Simulation summary

We ran r2SCAN meta-GGA on zinc-blende BeS (F-43m) and found that its hydrostatic piezoelectric coefficient is 0.0 pC/N, its largest piezoelectric shear coefficient is 2.7 pC/N, its largest coupling of a shear thickness vibration is 1.0 % and its sensing figure of a clamped film is 3.82 GV/m.